Calculated properties

We ran ωB97M-V with measured sublimation enthalpies on the reaction Ru(C6H6)(chd)(g) + 12 NH3(g) → Ru(s) + 12 HCN(g) + 19 H2(g) (chd: 1,3-cyclohexadiene) (remark: this method missed its lab check) and found that its change in enthalpy on reaction, ΔH, at 298 K is 20.59 eV.
We ran ωB97M-V with measured sublimation enthalpies on the reaction MoO2F2(g) + 3 SiH4(g) → Mo(s) + SiF2(g) + 2 SiH3OH(g) + 2 H2(g) (remark: this method missed its lab check) and found that its change in enthalpy on reaction, ΔH, at 298 K is -3.78 eV.